Computed values

GGA-PBEsol run on CsKO (space group R3m, No. 160) (remark: doubtful) finished: one-third of the trace of the high-frequency dielectric tensor = 4.176, n_avg (long-wavelength limit, mean over directions) = 2.043
evGW0@r2SCAN run on BiSb₃Si₂O₁₀ (space group P1, No. 1) finished: calculated electronic band gap = 4.1 eV
r²SCAN run on BaWSe₄ (space group I4₁/amd, No. 141) finished: formation energy from the elements = -1.0 eV atom⁻¹
GGA-PBEsol run on CsAg₂RhF₆ (space group R-3, No. 148) finished: static k value = 7
OFR2 run on TaRuCoZn (space group F-43m, No. 216) finished: N(E) within ~0.2 eV of EF = 0.149 states/eV per atom
MACE-MPA-0 (machine-learned potential) run on Sn₁₁C (space group P3m1, No. 156) finished: VRH shear modulus G = 11.50 GPa, VRH-averaged elastic modulus E = 31.53 GPa, elastic stiffness constant C11 = 55.31 GPa, elastic stiffness constant C12 = 36.45 GPa, elastic stiffness constant C13 = 28.63 GPa, elastic stiffness constant C33 = 68.97 GPa
r²SCAN run on rhombohedral Al4C3 (space group R-3m), +2% biaxial strain in the (10-10) plane finished: unit-cell parameter a = 3.328 Å, lattice constant c = 25.42 Å, crystallographic density Dx = 2.900 g cm⁻³, mean nearest-neighbour (NN) spacing = 1.977 Å, smallest first-neighbour distance of aluminum = 1.943 Å, maximum first-shell Al–neighbour separation r_max = 2.206 Å; vs measured: unstrained Al4C3 (9R, R-3m): a = 3.33, c = 24.89 Å (X-ray diffraction); unstrained Al4C3 (R-3m): density 2.99 g/cm³ (specific gravity)
HSE run on CoB (space group Pnma, No. 62), -1.6% biaxial strain parallel to (001) finished: strain energy Es = 7.008 meV atom⁻¹, mean in-plane stress σ∥ (positive = tensile) = -9.628 GPa